Calculated properties

diamond-cubic Ge, Zn_i defect, at the measured lattice, charge +1, spin 1/2, about Td symmetry, nucleus: Ge with 4 Ge at 2.44 to 2.45 Å, 5.02 Å from the atom with the most spin, mean of 4 alike
functional: HSE06
remark: probably depends on the cell's size; the isotropic part lacks core polarization
principal HFCC A(⁷³Ge), smallest in magnitude: -31.3 MHz
intermediate-magnitude principal value of the ⁷³Ge hyperfine tensor: -31.3 MHz
germanium-73 hyperfine interaction along the principal axis of strongest coupling: -39.8 MHz

α-Al2O3 (space group R-3c, no. 167), F_O-Ge_Al, charge +1, spin 1/2, about C1 symmetry, nucleus: Ge with 5 O at 1.88 to 2.13 Å, part of the defect and with the most spin
functional: HSE06
remark: this charge is never the stable one; the isotropic part lacks core polarization
principal HFCC A(⁷³Ge), smallest in magnitude: -1249 MHz
intermediate-magnitude principal value of the ⁷³Ge hyperfine tensor: -1249 MHz
germanium-73 hyperfine interaction along the principal axis of strongest coupling: -1286 MHz

rutile GeO2 (space group P4_2/mnm, no. 136), Cd_Ge defect, charge -1, spin 1/2, about D2h symmetry, nucleus: Ge with 6 O at 1.83 to 1.93 Å, 2.92 Å from the atom with the most spin, mean of 2 alike
functional: HSE06
remark: the isotropic part lacks core polarization
principal HFCC A(⁷³Ge), smallest in magnitude: 10.8 MHz
intermediate-magnitude principal value of the ⁷³Ge hyperfine tensor: 11.1 MHz
germanium-73 hyperfine interaction along the principal axis of strongest coupling: 11.2 MHz

bixbyite Y2O3, Ge_Y-H_i, charge +1, spin 1/2, on the Y site with 6 O at a mean 2.28 Å, about C1 symmetry, nucleus: Ge with 3 O at 1.81 to 1.85 Å, part of the defect and with the most spin
functional: HSE06
remark: this charge is never the stable one; the isotropic part lacks core polarization
principal HFCC A(⁷³Ge), smallest in magnitude: -588 MHz
intermediate-magnitude principal value of the ⁷³Ge hyperfine tensor: -589 MHz
germanium-73 hyperfine interaction along the principal axis of strongest coupling: -643 MHz

C (space group Fd-3m), Ge on C's site next to interstitial C, charge +1, spin 1/2, about C1 symmetry, nucleus: Ge with 4 C at 1.78 to 1.82 Å, part of the defect, 2.38 Å from the atom with the most spin
functional: HSE06
remark: the isotropic part lacks core polarization
principal HFCC A(⁷³Ge), smallest in magnitude: 3.44 MHz
intermediate-magnitude principal value of the ⁷³Ge hyperfine tensor: 4.25 MHz
germanium-73 hyperfine interaction along the principal axis of strongest coupling: 4.97 MHz